First-principles data

* alpha-PbO2-type GeO2 [Pbcn]: DFT-PBEsol calculated largest energy gap near the Fermi level 1.942 eV, calculated E_LUMO − E_HOMO 1.942 eV; vs measured: GeO2 (rutile, P42/mnm): band gap 4.68 eV
* Sc5InN6 [P-3m1], neutral Sc vacancy (site 3 of 3), 48-atom cell: LAK (remark: doubtful: the moment doesn't fit the electron count, so bands are partly filled on this k-mesh) M_tot per cell 2.122 μ_B, maximum spin magnetic moment on a single atom 0.218 μ_B
* CoCuAl2 [Cmme], (110) surface, 4.2 Å film: DFT-PBE D(E) averaged from about 0.2 eV below to about 0.2 eV above E_F 0.770 states/eV per atom
* Y2TaNbO8 [P2]: PBE0 calculated largest energy gap near the Fermi level 5.889 eV, calculated E_LUMO − E_HOMO 5.889 eV
* MgZnO2 [P3m1], (11-20) surface, 4.9 Å film: DFT-r2SCAN ionisation energy 5.83 eV
* Mo1 Nb1 [I4₁/amd, tetragonal], (110) surface, 4.5-Å-thick slab: DFT-PBE (remark: doubtful: it includes the strain energy of another functional's geometry) surface energy per unit area 2.66 J m-2
* Al2 Cu1 [P3̄m1, trigonal], neutral Al antisite on the Cu site, 27-atom simulation cell: LAK D(E) averaged from about 0.4 eV below to about 0.4 eV above E_F 0.243 states/eV per atom
* Au3 In2 Sb1 [C2/m, monoclinic], (010) surface, 7.9-Å-thick slab: DFT-PBEsol (remark: doubtful) D(E) averaged from about 0.2 eV below to about 0.2 eV above E_F 0.452 states/eV per atom
* 1T-hafnium(IV) sulfide [P3̄m1, trigonal], 2D slab, 4-layer slab: PBE+D3(BJ) electron affinity 5.24 eV
* Br1 F1 Na2 [P4/mmm, tetragonal], S-on-Br substitution, 1 in every 8 substituted: DFT-PBE lattice parameter a 3.920 Å, unit-cell edge length c 5.480 Å, ⟨d⟩ from the doped site to its 6 NNs 2.733 Å, relative variation of the volume per atom -0.928 %
* Hf1 O4 W1 [Cmmm, orthorhombic], (010) surface, 10.4-Å-thick slab: DFT-PBEsol mean NN distance 1.983 Å, film thickness (nucleus to nucleus) 9.479 Å, smallest interatomic separation 1.907 Å
* Bi1 Sb1 Se2 Te1 [R3m, rhombohedral]: SevenNet-0+D3(BJ) (machine-learned potential) ΔH_f -0.29 eV/atom